Calculations on Cs2PdHgICl5 (space group #107) with DFT (PBE) yield a ρ of 4.211 g cm⁻³, an average distance from each atom to its closest neighbor of 2.697 Å, a lattice parameter a of 7.827 Å, a cell length c of 11.29 Å, a mean shortest distance from Cl to any other atom of 2.350 Å and a mean shortest distance from I to any other atom of 2.647 Å.